Calculated properties

According to r2SCAN, Ga3Fe2 (P-3m1, trigonal) has a calculated VBM–CBM gap of 0.00 eV.

At the r2SCAN+rVV10 level, Cu3Rb3As2 (R-3m, rhombohedral) shows a bulk modulus B_0 of 27 GPa.

At the r2SCAN level, ZnAu6Cu5 (P2/m, monoclinic) shows an ε_1 at 633 nm of -11 and an imaginary part of the relative permittivity at 633 nm of 5.5.

According to r2SCAN, LiCa2C3H (P4/mbm, tetragonal) has a C 2p electron count per atom (filled states) of 3.6, a normalized first moment of the occupied C 2p projected density of states about the VBM of -4.31 eV, a H 1s electron count per atom (filled states) of 1.6 and a normalized first moment of the occupied H 1s projected density of states about the VBM of -4.32 eV.

According to HSE06, Ag5GeO4 (P21/c, monoclinic) has a calculated VBM–CBM gap of 1.69 eV.

At the r2SCAN+rVV10 shifted to the HSE06 gap level, Pt3Rb2Te4 (Fmmm, orthorhombic) shows a refractive index extrapolated to infinite wavelength of 3.00, an ε_inf of 9.02, a refractive index at 589 nm of 4.05, an optical anisotropy Δn in the long-wavelength limit of 0.146, a birefringence at 589 nm of 0.842 and an optical absorption edge at 1 μm⁻¹ (direct transitions only) of 1.63 eV.

At the r2SCAN level, Au2ZrAl (Fm-3m) shows an average net Bader charge per Au atom of -1.53 e, an average net Bader charge per Zr atom of 1.77 e and an average net Bader charge per Al atom of 1.30 e.

According to r2SCAN, Pt2Pd3Mo2 (C2/m, monoclinic) has an average net Bader charge per Mo atom of 0.93 e, an average net Bader charge per Pd atom of -0.22 e and an average net Bader charge per Pt atom of -0.60 e.